Simulation summary

Calculations on the asymmetric 26.5° grain boundary (7 -12 4)/(-13 -6 2) (Σ19) in fluorite CoSi2 with DFT (r2SCAN) (remark: not checked against measurements) yield an interfacial energy of the grain boundary of 1.16 J m⁻².
Calculations on the Σ29 (520)[001] coincidence site lattice symmetric tilt boundary in fcc iridium with DFT (PBEsol) (remark: the same calculation in r2SCAN missed its lab check) yield a specific grain boundary energy of 2.082 J m⁻².
With DFT (PBEsol), we obtain for Σ3 [1-10] tilt ATGB in fcc Cu with (331) and (5 5 11) terminating planes (remark: the same calculation in r2SCAN missed its lab check) a specific grain boundary energy of 0.348 J m⁻².
With RPBE, we obtain for the Σ3 [1-10] (110)_1/(114)_2 asymmetric tilt boundary in a bcc Fe bicrystal (remark: the same calculation in r2SCAN missed its lab check; a lower structure may exist) a specific grain boundary energy of 1.421 J m⁻².